{"compound": "reaction RuO(EtCp)* → Ru(EtCp)* + O* on Ru(10-11)", "method": "rev-vdW-DF2", "remark": "this method puts whole depositions too far uphill", "reaction energy for separately adsorbed reactants and products [eV]": -0.52}
{"compound": "FSG dielectric (SiOF) with [F] = 7 at.% (Si36F8O68)", "system": "reaction Si-O + H2 → Si-H + H-O of one molecule with one Si-O bond, lowest found in a search over such bonds", "method": "r²SCAN on r²SCAN+rVV10 geometries", "remark": "the same calculation in r2SCAN+rVV10 missed its lab check on reaction energies; the glass is a bond-switching model", "ΔE_rxn (vs. free molecule + empty glass, negative = favourable) [eV]": 0.83}
{"compound": "the reaction NH* + O* → OH* + N* on N/Ti-terminated TiN(100)", "method": "r²SCAN+rVV10//rev-vdW-DF2", "remark": "not checked against measurements", "reaction energy for separately adsorbed reactants and products [eV]": 1.11}
{"compound": "clean tungsten (110) surface", "system": "reaction MoCp2H2 → C10H11Mo* + H* (by C-H scission; MoCp2H2 = bis(cyclopentadienyl)dihydridomolybdenum) at a full inhibitor layer of acetic acid (bound by AcOH → C2H3O2* + ½ H2; 7.4 per nm²), less one molecule per cell,, 1.48 nm² cell", "method": "optB88-vdW//r²SCAN+rVV10", "remark": "not checked against measurements; a product has no bond to the surface, and might desorb", "ΔE_rxn (separated reactants → adsorbed products) [eV]": 1.18}
{"compound": "elementary step *MoF → *Mo + *F on Mo(321)", "method": "RPBE//rev-vdW-DF2", "remark": "this method puts whole depositions too far uphill", "reaction energy for separately adsorbed reactants and products [eV]": -0.10}
{"compound": "the reaction CH3NC(CH3)NCH2* + O* → CH3NC(CH3)NCH* + OH* on Rh(111)", "method": "rev-vdW-DF2", "remark": "not checked against measurements", "reaction energy for separately adsorbed reactants and products [eV]": 0.26}
{"compound": "bare NiAl(110)", "system": "reaction HfCl4 → HfCl3* + Cl*, 0.92 nm² cell", "method": "rev-vdW-DF2//r²SCAN+rVV10", "remark": "not checked against measurements", "ΔE_rxn (separated reactants → adsorbed products) [eV]": -1.00}
{"compound": "hydroxylated hexagonal-phase La2O3 (0001) (OH coverage = 10.0 nm⁻²)", "system": "reaction O-H* + O-Hf(C5H5)(NMe2)2* → (O)2Hf(C5H5)(NMe2)* + HNMe2 (later ligand exchange; following O-H* + HfCp(NMe2)3 → O-Hf(C5H5)(NMe2)2* + HNMe2; the grafted Hf is bonded to one O and one OH of the surface), 1.20 nm² cell", "method": "ωB97M-V//r²SCAN+rVV10", "remark": "not checked against measurements", "energy change of reaction, final state = separated products [eV]": 0.62, "energy of reaction to the separated products, best of the sites examined [eV]": 0.50, "ΔE_rxn (adsorbed products, before desorption) [eV]": -0.11, "desorption energy of the gaseous product [eV]": 0.73}
{"compound": "the reaction Ni(cyclo[C(CHCH3)CHCHCHCH])(EtCp)* → Ni(EtCp)* + cyclo[C(CHCH3)CHCHCHCH]* on Si-terminated NiSi2(111)", "method": "RPBE//rev-vdW-DF2", "remark": "this method puts whole depositions too far uphill", "reaction energy for separately adsorbed reactants and products [eV]": -1.83}
{"compound": "the reaction Al(CH3)2Cl* + TiCl4* → Al(CH3)2Cl2* + TiCl3* on Al-terminated γ-TiAl(110)", "method": "optB88-vdW//rev-vdW-DF2", "remark": "this method puts whole depositions too far uphill", "reaction energy for separately adsorbed reactants and products [eV]": 0.37}
{"compound": "amorphous MoO3 with 4.1 × 10¹⁴ OH/cm² (model of Mo native oxide)", "system": "reaction HfCp2Me2 → Hf(C5H5)2Me* + Me* (HfCp2Me2 = bis(cyclopentadienyl)dimethylhafnium), 1.46 nm² cell", "method": "rev-vdW-DF2//r²SCAN+rVV10", "remark": "not checked against measurements; one patch of a glass that a learned potential made", "ΔE_rxn (separated reactants → adsorbed products) [eV]": -1.88}
{"compound": "amorphous Si3N4 surface with 4.3 NH2 nm⁻² and 4.3 NH nm⁻²", "system": "reaction [C7H5O2]* + HfCl4 → Cl* + [C7H5O2]HfCl3 at a full inhibitor layer of benzoic acid (bound by PhCOOH + NH2* → C7H5O2* + NH3; 4.3 per nm²), 1.16 nm² cell", "method": "HSE06-D3(BJ)//r²SCAN+rVV10", "remark": "not checked against measurements; its edge-sharing tetrahedra may be unusually reactive; one patch of a glass that a learned potential made; the slab has a lower form", "ΔE_rxn (separated reactants → adsorbed products) [eV]": 0.59, "reaction energy between isolated reactants and isolated products [eV]": 0.35}
{"compound": "a-TiO2 (4.1 OH/nm²)", "system": "reaction [C6H6N]* + MoO2Cl2 → Cl* + [C6H6N]MoO2Cl at a full inhibitor layer of aniline (bound by aniline + OH* → C6H6N* + H2O; 2.7 per nm²), 1.46 nm² cell", "method": "HSE06-D3(BJ)//r²SCAN+rVV10", "remark": "not checked against measurements; one patch of a glass that a learned potential made", "ΔE_rxn (separated reactants → adsorbed products) [eV]": -1.35, "reaction energy between isolated reactants and isolated products [eV]": 0.00}
{"compound": "dissociation of adsorbed Ta(NH2)(HI)I to adsorbed Ta(NH2)I and HI on N-terminated ε-TaN(10-11)", "method": "r²SCAN+rVV10//rev-vdW-DF2", "remark": "this method puts whole depositions too far uphill", "reaction energy for separately adsorbed reactants and products [eV]": -0.48}
{"compound": "bare Cu(111)", "system": "reaction Hf(NMe2)4 → C8H23HfN4* + H* (by C-H scission; Hf(NMe2)4 = tetrakis(dimethylamido)hafnium) at a full inhibitor layer of CF3COOH (bound by CF3COOH → C2O2F3* + ½ H2; 6.1 per nm²), 1.48 nm² cell", "method": "optB88-vdW//r²SCAN+rVV10", "remark": "not checked against measurements; a product has no bond to the surface, and might desorb; a surface atom is drawn up, over an unknown barrier; the inhibitors move aside, over an unknown barrier", "ΔE_rxn (separated reactants → adsorbed products) [eV]": -0.38}
{"compound": "the reaction AlHF* → AlH* + F* on Al/Ir-terminated IrAl(110)", "method": "optB88-vdW//rev-vdW-DF2", "remark": "this method puts whole depositions too far uphill; a bond is so stretched that an adsorbate may be little more than its pieces", "reaction energy for separately adsorbed reactants and products [eV]": 1.42}